First-principles data

## rhombohedral TlErSe₂ in R3̄m
full matrix elements in PBEsol, on HSE06's bands results
full-matrix-element electron mobility: 19 cm²/Vs

## BaY2S4 in Pnma
HSEsol, of the electrons alone, at long wavelengths results
birefringence Δn: 0.053
optical refractive index: 2.323

## orthorhombic MnFeSi₄ in Cmce
r2SCAN meta-GGA results
crystallographic density D_x: 4.92 g/cm3
signed distance to the hull of all other phases (positive above): 3 meV atom⁻¹
cohesive energy: 4.69 eV atom⁻¹

## cubic MgHf₂S₄ in Fd3̄m
r2SCAN meta-GGA results
energy width ΔE of the transparent range above the lowest plasmon resonance: 1.46 eV
spectral bandwidth of optical hyperbolicity: 0.00 eV
CIELAB chroma: 18
L*: 33
color coordinate a*: -6
CIE 1976 colour parameter b*: -17

## rhombohedral Cu₃AsO₃ in R3c, without spin polarization
r²SCAN+U results
formation energy from the elements: -0.8 eV atom⁻¹

## trigonal TiNb₂C₃ in P3̄m1
r2SCAN meta-GGA results
formation energy from the elements: -0.8 eV atom⁻¹

## monoclinic Ag₆Mg₃Ge₄O₁₂ in C2/m
r2SCAN meta-GGA results
shear modulus of elasticity: 59 GPa
Young's modulus: 153 GPa

## trigonal Al₂W₃(PO₄)₂S₆ in P321
r²SCAN+rVV10 results
magnetization M: 0.0 μ_B/atom

## hexagonal Ti₅GeN₄ (101̄7) in P6₃/mmc
r2SCAN meta-GGA results
surface energy σ: 2.1 J/m²

## RbNa2PO4 in Pna21
r2SCAN meta-GGA results
K_0: 49 GPa

## tetragonal Mo₇Re₄RuAl₂ (110) in P4/mmm
r2SCAN meta-GGA results
work function φ: 4.7 eV

## tetragonal RbAu₂PO₄ in I4̄2d
HSE06 hybrid DFT results
calculated energy band gap: 4.6 eV